- (01-12) surface of α-AlF3 at its hexacoordinate site, reaction Al(TMEDA)* + 3 F* → Al vacancy + AlF3(TMEDA)(g) (TMEDA = tetramethylethylenediamine) at a top Al atom (originally bonded to 6 F), 1.92 nm² slab cell: HSE06-D3(BJ)//r²SCAN+rVV10 (remark: not checked against measurements) energy cost of releasing the etch product from the surface into the gas phase 5.86 eV
- amorphous form of Ga2O3, Ga atom (bonded to 4 O at 1.79 to 1.87 Å), defect-free quenched configuration #8: HSE06 on r²SCAN geometries (remark: such values missed their lab check; a learned potential made the glass) ⁷¹Ga quadrupolar coupling constant C_Q 26.2 MHz
- a-In-Ga-O (cation ratio In:Ga = 1:2), Ga atom (bonded to 5 O at 1.85 to 2.04 Å), defect-free quenched configuration #7: r²SCAN (remark: such values missed their lab check; a learned potential made the glass) ⁷¹Ga quadrupolar coupling constant C_Q -10.7 MHz, EFG asymmetry parameter η 0.54
- H2 on F-functionalized α-cristobalite SiO2(101) (4.9 F per nm²), associative (non-dissociative) adsorption at 0.61 nm⁻²: HSE06-D3//r²SCAN+rVV10 (remark: not checked against measurements) E_ads (negative for stable adsorption) -0.08 eV
- a-In-Ga-O (cation ratio In:Ga = 1:5), Ga atom (neighbours O at 1.90, 1.91, 1.93 and 1.94 Å; H at 1.71 Å; nearest metal Ga at 2.84 Å; 1.71 Å from the defect) at an O vacancy with one H 2.9 Å away (charge -1; as H on metal; the missing O was bonded to 4 Ga; the metals nearest to the vacant site are Ga at 1.4 Å, Ga at 1.5 Å, Ga at 2.4 Å, Ga at 3.5 Å and Ga at 3.8 Å): r²SCAN (remark: not checked against measurements; a learned potential made the glass; metals trap two of the electrons, and in HSE06 such forms are almost never as stable as charge +1; without the cell's charged background, about 0.2 eV higher per unit of positive charge; with the core hole its sign may differ) Ga 1s binding energy shift in the initial-state approximation, relative to the Ga mean in the pristine film 0.05 eV, initial-state ΔBE(Ga 1s) vs. the same atom without the defect -0.37 eV
- amorphous Hf2Si2O5N2 network, reaction Si-O + HBr → Si-Br + H-O of one molecule with one Si-O bond, a single typical 1.67 Å bond between the attacked Si (bound to 2 O, 2 N) and the leaving O (bound to 2 Si, bond angle 129°): r²SCAN on r²SCAN+rVV10 geometries (remark: barely checked against measurements; a learned potential made the glass; other bonds change too; probably about 0.2 eV too low, to judge by coupled cluster on molecules; the search is unsure in glasses with a metal; the highest of 2 saddles) ETS (vs. free gas + empty glass) 2.48 eV
- a-Ga-Zn-O (cation ratio Ga:Zn = 1:1), O atom (neighbours Ga at 1.85 Å (which has 4 O), Ga at 1.88 Å (4 O), Ga at 1.91 Å (4 O)), pristine structure from quench run 7, 1 eV line broadening, absolute energy scale set by the measured peak of ZnO: r²SCAN with half a core hole (remark: such values missed their lab check; a learned potential made the glass) leading-edge position of the O K-edge XAS at σ_abs = 0.25 Mb 533.41 eV, centroid energy of the O K-edge absorption spectrum between 528 and 548 eV 539.19 eV, O K-edge XAS peak position (only peak) 537.9 eV
- bismuth- and potassium-codoped perovskite CaTiO3, 1 Bi and 1 K for Ca per 8 formula units, most stable configuration found, relaxed to zero stress, Pmm2, apc ≤ bpc ≤ cpc: PBEsol on r²SCAN+rVV10 geometries (remark: not checked against measurements; functionals give different space groups) site-averaged aa component of the O Born effective charge tensor -3.09 e, average Born effective charge of O along the b axis -2.99 e, ⟨Z*cc⟩ of O -2.74 e